{"formula": "amorphous In-Zn oxide (In:Zn = 1:3)", "case": "nearest metal to an H on metal at an O vacancy holding one H (charge +1)", "xc": "LAK on r²SCAN geometries", "remark": "such values missed their lab check; a learned potential made the glass; some sites aren't minima in HSE06; some sites include a lasting rearrangement of the glass", "size of the quadrupole coupling C_Q of ⁶⁷Zn (mean over 20 sites where that is Zn) [MHz]": 17.9, "size of the quadrupole coupling C_Q of ⁶⁷Zn (lowest of 20 sites where that is Zn) [MHz]": 9.5, "size of the quadrupole coupling C_Q of ⁶⁷Zn (highest of 20 sites where that is Zn) [MHz]": 39.3, "scatter (1σ) of the size of the quadrupole coupling C_Q of ⁶⁷Zn (over 20 sites where that is Zn) [MHz]": 6.6}